According to HSE06 on r²SCAN geometries, an In atom (bonded to 6 O; 3.90 Å from the defect) at interstitial H (charge +1; as a hydroxyl; nearest metals In at 2.7 Å, In at 2.7 Å, In at 2.8 Å, Ga at 3.1 Å and In at 3.5 Å) in amorphous In-Ga oxide (In:Ga = 3:1) (remark: such values missed their lab check, which had only other elements; a learned potential made the glass) has a quadrupole coupling C_Q of ¹¹⁵In of -223 MHz.
According to r²SCAN+rVV10, polar orthorhombic (Pca21) Hf0.25Zr0.75O2 with Sc on 6.25% of the cation sites and compensating vacancies on 1.56% of the O sites (stress-free, one Zr23Hf7Sc2O63 SQS, homogeneous ferroelectric reversal along the tetragonal-mediated path) (remark: not checked against measurements) has a switching barrier of 35.2 meV per formula unit, an energy of the reversed state relative to the start, with the dopants left in place of 4.2 meV per formula unit and a spontaneous polarization (half the charge switched along c) of 49.7 μC/cm².
According to r²SCAN ΔSCF on r²SCAN+rVV10 geometries, a surface Pd atom (bonded to 9 Pd, and to C of the adsorbate; 0.1 Å above the adsorbate-free surface's top heavy atom) beside reacted MgCp2 (split into C5H5Mg (on Pd) and C5H5 (on Pd)) on bare Pd(111) (coverage 0.95 per nm²) (remark: its lab check passed, but had no case like this; other products may be lower) has a core-level Pd 3d5/2 binding energy (from the Fermi level, calibrated to one measured line) of 335.70 eV, a core-level Pd 3d5/2 binding-energy shift (relative to the substrate's own line) of 0.61 eV, an initial-state part of the Pd 3d5/2 shift (relative to the substrate's own line) of 0.20 eV and a final-state (screening) part of the Pd 3d5/2 shift (relative to the substrate's own line) of 0.41 eV.
According to r²SCAN+rVV10, an N atom (bonded to N and O) of intact adsorbed N2O on bare, unpassivated (10-10) AlN (areal coverage of 1.08 per square nanometer) has a bond length N-N of 1.25 Å, a bond length N-O of 1.36 Å and a height above the adsorbate-free surface's top heavy atom of 2.2 Å.
According to RPBE//rev-vdW-DF2, Al(N(CH3)2)3 adsorbed on Al/Ni-terminated NiAl(110) precovered with 3.0 (EtCp) per nm² (1.64 nm² cell) (remark: the same calculation in rev-vdW-DF2 missed its lab check on clean surfaces; it may split as it lands) has an adsorption energy (negative if bound) of 0.38 eV.
At the PBEsol on r²SCAN geometries level, vacancy-assisted Rh migration in hafnium boride HfB2 (No. 191) (Hf-substitutional, in a pair with V_Hf, rich limits at Δμ_i = 0 or zero vacancy formation energy, whichever is reached first, without other compounds) (remark: the same calculation in r2SCAN missed its lab check; may not be converged with the cell's size; diffusion in real samples may be far faster) shows an activation energy of diffusion with equilibrium vacancies (Hf-rich) of 9.79 eV and an activation energy of diffusion with equilibrium vacancies (B-rich) of 6.55 eV.
At the DFT (r2SCAN) level, an O atom (bonded to 4 In; 2.87 Å from the defect) at an O vacancy (charge 0; the missing O was bonded to 1 In and 2 Zn; nearest metals Zn at 1.6 Å, Zn at 1.6 Å, In at 1.8 Å, In at 3.1 Å and In at 3.6 Å) in amorphous InZnO_x (In/Zn = 5/1) (remark: not checked against measurements; a learned potential made the glass; with the core hole its sign may differ) shows an initial-state O 1s binding-energy shift (relative to its element's mean in the defect-free film) of -0.11 eV and an initial-state O 1s binding-energy shift (relative to the same atom without the defect) of 0.07 eV.
At the ωB97M-V//ωB97X-D3(BJ) level, the gas-phase ligand exchange Ir(Me-amd)(CO)2 + AlH3 → IrH(CO)2 + AlH2(Me-amd) (Me-amd: N,N'-dimethylacetamidinate) shows a Eckart tunneling factor at the highest transition state (100 °C) of 1, a Eckart tunneling factor at the highest transition state (200 °C) of 1, a Eckart tunneling factor at the highest transition state (300 °C) of 1 and a Eckart tunneling factor at the highest transition state (400 °C) of 1.
According to DFT (r2SCAN), Be diffusing interstitially in molybdenum carbide MoC (No. 187) has a Bader charge of Be (in the lowest state) of 1.46 e, a magnetic moment of Be (in the lowest state) of 0 μB, a relaxation volume (in the lowest state) of 5.9 Å³ and a shortest Be-C distance (in the lowest state) of 1.71 Å.
At the rev-vdW-DF2 level, OOH on Cl-precovered Ru(0001) (5.9 Cl/nm²) (A = 1.02 nm²) (remark: this method missed its lab check on clean surfaces; an adsorbed state may be short-lived; a bond is so stretched that an adsorbate may be little more than its pieces; includes a transfer of charge that depends on the cell, and is probably overstated) shows a change in adsorption energy from the clean surface (positive if weaker) of 0.53 eV.
According to PBE0-D3(BJ)//ωB97X-D3(BJ), the reactant-side complex (gas-phase ligand exchange, RhCl3 + BBr3 → RhBrCl2 + BBr2Cl) (S = 0) (remark: not checked against measurements; a ground state's spin is unsure) has an enthalpy at 298 K relative to the separated reactants of -67.4 kJ/mol.
According to r²SCAN with HSE06 band edges + a hydrogenic model with r²SCAN's band mass, a B atom occupying a Zn lattice site in ordered Mg0.5Zn0.5O (No. 26) (ordered alloy, at the chemical-potential limit that minimizes the defect formation energy, μ_B = -2.01 eV and μ_Zn = 0 eV referenced to the elements) (remark: the host itself is unstable; the chemical potentials are unsure; not checked against measurements) has a formation energy with Fermi level at valence band top (charge 0) of 2.23 eV.